DFT results

When the aqueous cleavage of the Si-O bond of Si(OSiH3)2(OH)-OSiH3 (a cluster model of SiO2) by HF with HCl (3 further explicit waters, etchant at 1 mol/L, its parts already together, associative path) is calculated with r²SCAN-D4/SMD//B3LYP-D4 (remark: this method missed its lab check), the Gibbs energy of the second intermediate relative to the separated reactants (adduct, 25 °C) is 48.9 kJ/mol and the Gibbs energy of the third transition state relative to the separated reactants (H transfer, 25 °C) is 46.7 kJ/mol. When an O atom (bonded to 1 In, 1 Ga and 1 Zn at 1.89 to 2.07 Å) in In-Ga-Zn oxide (amorphous, 2:3:1 metal atomic ratio) (quenched structure 5, no defects) is calculated with LAK on r²SCAN geometries (remark: such values missed their lab check; a learned potential made the glass), the quadrupole coupling C_Q of ¹⁷O is 4.45 MHz.